| Formula | Space group | Functional | Calculated electronic band gap [eV] | measured |
|---|---|---|---|---|
| tetragonal ZnLi2GeS4 | I-42m | DD-PBE0 | 3.80 | ZnLi2GeS4 (β, monoclinic, Pc): band gap = 3.49 eV |
| Ba2CaSrNb2O9 | P-3m1 | DD-RSH-CAM | 5.75 | - |